DFT results

According to DFT-r2SCAN, a neutral Ge vacancy in Hg2GeSiP4 (I-4) (Ge-rich) (remark: ends as P on Ge's site beside a vacancy of P) has a formation enthalpy of 2.10 eV.
According to PBE0, a complex of a F-for-O substitution and a La-for-Hf substitution (F(O)–La(Hf)) in monoclinic HfO2 (P2_1/c, no. 14) has a donor level (+/0) above Ev of 0.90 eV and a transition level (0/2-) above Ev of 5.96 eV.